First-principles data

Task: estimate the DFT (r2SCAN) result for C at the Σ5 (310)[001] symmetric tilt grain boundary in fcc Au (most stable site, one solute atom per 0.54 nm²).
Answer: minimum C-Au distance from the solute 2.03 Å, Q_Bader(C solute) -0.34 e and C solute Voronoi volume 13.3 Å3